DFT results

*HCOOH → *CHOH + *O on C₂H₅*-precovered Ru(101̄5), 5.9 C₂H₅* nm⁻², surface cell area 1.35 nm²; rev-vdW-DF2 (remark: the layer has a lower arrangement that the search missed; the layer rearranges into a higher form than its reference, and a lower one may exist; the search may have missed a lower arrangement of the layer); O-C bond length in the transition state (breaking bond): 1.87 angstrom; magnitude of the imaginary vibrational wavenumber at the saddle point, slab kept rigid: 308 cm-1; total net Bader charge of the adsorbed species in the TS geometry: -0.72 e; E_ZPE(TS) − E_ZPE(IS): -0.03 eV